Computed values

Nd(HSeO3)(SeO3)·2H2O (P2_12_12_1, orthorhombic) by r2SCAN+rVV10 → hole mass along the b-axis 4.4 m0, a-axis hole mass m_h,a 10 m0, hole effective mass along [001] 35 m0
HgBiKS3 (P2_1/m, monoclinic) by r2SCAN+rVV10 → hole mass along the b-axis 0.46 m0, m_h at 12° to the (100) plane normal 8.6 m0, effective hole mass along a direction tilted 12° from the c axis 28 m0